DFT results

| compound | symmetry | case | functional | remark | mean electron mass [m_e] |
|---|---|---|---|---|---|
| tetragonal Cu2CdSiS4 | I-42m | - | AK13 | - | 0.34 |
| HfSnS4 | P-3m1 | - | DFT (LDA) | - | 0.52 |
| monoclinic magnesium zinc oxide (MgZnO2) | C2/m | at p = 4 GPa | DFT (r2SCAN) | - | 0.31 |
| triclinic C18H10Cl2 | P-1 | - | rVV10 | doubtful: the cell isn't fully relaxed | 4.22 |